Computed values

Crystal  Symmetry  System  Functional  Result
MnFeGe2  P4/mmm  -  GGA-PBEsol  density 8.970 g/cm³; mean distance to the nearest neighbour 2.488 Å; lattice constant a 4.073 Å; lattice constant c 2.857 Å; mean distance from the Ge site to its 8 nearest neighbours 2.488 Å
W3MoO12  Pmm2  biaxial ε_∥ = +0.5%, (010) plane  r2SCAN meta-GGA  longest distance from Mo to its first shell of neighbours 1.896 Å; strain normal to the (010) plane -0.397 %
TiPtSi  P-62m  -  r2SCAN meta-GGA  density 10.11 g/cm³; mean distance to the nearest neighbour 2.493 Å; lattice constant a 6.387 Å; lattice constant c 3.778 Å; shortest distance from Pt to another atom 2.395 Å
Ag2NiAu9  C2/m  -  r2SCAN meta-GGA  density of states within about 0.4 eV of the Fermi level 0.392 states/eV per atom